crystal, case, functional, remark, segregation energy from the film's middle (negative if favorable) [eV per Ca]
vacuum-separated Hf0.5Zr0.5O2 (100) slab containing 6 cation planes and constructed from the non-centrosymmetric orthorhombic structure (space group Pca2_1), "P ∥ c, alternating Hf/Zr planes, 1×2 supercell, unpassivated, 1 Ca_Hf + 1 V_O per 51 Å² cell, dopants in the topmost cation layer of the face with the lower pre-doping vacuum level", r²SCAN+rVV10, this method missed its lab check; the doped film is only metastable with the dopants in the middle; includes a rearrangement of a face with the dopants in the middle, -1.489